DFT results

r²SCAN on r²SCAN+rVV10 geometries predicts that a slab model of the monoclinic ZrO2 (-111) surface (P21/c, free-standing, 5 cation layers) (double-sided H2O adsorption, 6 per side per 44 Å² cell) (remark: not checked against measurements) has an E_form from bulk monoclinic P21/c and free molecular H2O at 0 K of -239.3 meV per cation.

PBEsol on r²SCAN+rVV10 geometries predicts that an unsupported (110) nanosheet comprising 6 cationic layers of t-HfO2 (P42/nmc) (indices for (a, b, c) = (3.6, 3.6, 5.2) Å, 3 H2O(ads) per 26 Å² on each side) (remark: not checked against measurements) has an E_form from bulk monoclinic P21/c and free molecular H2O at 0 K of -50.4 meV per cation and an energy of the parent bulk crystal relative to the bulk monoclinic (P21/c) phase of 134.8 meV per cation.

LDA on r²SCAN+rVV10 geometries predicts that a slab model of the monoclinic Hf0.5Zr0.5O2 (011) surface (P21/c, free-standing, 8 cation layers) (Hf/Zr in alternate layers, double-sided adsorption, 3 H2O per side, cell area 38 Å²) (remark: not checked against measurements) has an E_form from bulk monoclinic P21/c and free molecular H2O at 0 K of -157.8 meV per cation.